DFT results

## orthorhombic MoNiP in Pnma, vanadium substituting for Mo, 1-in-8 replacement
DFT-LDA results
D(E) averaged from about 0.4 eV below to about 0.4 eV above EF: 0.770 states/eV per atom
net spin magnetic moment per cell: 0.000 μ_B
highest spin magnetic moment among all atomic sites: 0.000 μ_B

## Cu6InO8 in I4/mmm, N substituting for O, 1 in 16
r2SCAN meta-GGA results
D(E) averaged from about 0.4 eV below to about 0.4 eV above EF: 0.430 states/eV per atom

## TlCuF3 in I4/mcm
r2SCAN meta-GGA results
D(E) averaged from about 0.4 eV below to about 0.4 eV above EF: 0.269 states/eV per atom

## CoNi3Cu2Al6 in Amm2, neutral Al-on-Ni antisite (site 1 of 3), 24-atom cell
MS-PBEl results
D(E) averaged from about 0.4 eV below to about 0.4 eV above EF: 0.268 states/eV per atom
degree of spin polarisation around EF: -8.25 %
net spin magnetic moment per cell: 1.434 μ_B
highest spin magnetic moment among all atomic sites: 0.841 μ_B

## TiNb3C2N2 in R3m, neutral Ti vacancy, 32-atom cell
HSE12 results
D(E) averaged from about 0.4 eV below to about 0.4 eV above EF: 0.224 states/eV per atom

## C16 Al₂Cu, Sb substituting for Al, with 6.25% antimony
DFT (PBEsol) results
D(E) averaged from about 0.4 eV below to about 0.4 eV above EF: 0.302 states/eV per atom

## Co7Al11Ge in P-1, far pair
r2SCAN meta-GGA results
D(E) averaged from about 0.4 eV below to about 0.4 eV above EF: 0.446 states/eV per atom
pairwise interaction energy ΔE_int (positive = repulsive): 0.049 eV

## Y2NO in R-3m
DFT-LDA results
D(E) averaged from about 0.4 eV below to about 0.4 eV above EF: 0.246 states/eV per atom

## NiAs-type AlP in P63/mmc, Ru substituting for Al, 1 in 18
r2SCAN meta-GGA results
D(E) averaged from about 0.4 eV below to about 0.4 eV above EF: 0.194 states/eV per atom

## monoclinic TiHf₅NbC₇ in Cm
r2SCAN meta-GGA results
D(E) averaged from about 0.4 eV below to about 0.4 eV above EF: 0.183 states/eV per atom

## CuAu-type NbIr, Re substituting for Ir, 1-in-16 replacement
DFT (PBEsol) results
D(E) averaged from about 0.4 eV below to about 0.4 eV above EF: 0.858 states/eV per atom

## Ti₂GaC MAX phase in P6₃/mmc, B substituting for C, 1-in-8 replacement
r2SCAN meta-GGA results
D(E) averaged from about 0.4 eV below to about 0.4 eV above EF: 0.380 states/eV per atom